PET-MAD-S 1.6 (machine-learned potential) gives ordered Sr0.5Ca0.5B2C2 (space group I422, #97) a bulk modulus B of 136 GPa.
PBEsol gives Ta3NbV2N6 (space group P-6) a bulk modulus B of 303 GPa.
r²SCAN gives ordered InP0.6As0.4 (space group I-4m2, #119) a bulk modulus B of 64 GPa.
PBEsol predicts that Hg3Cd3Se2TeS3 (space group Cm, #8) has a bulk modulus B of 53 GPa.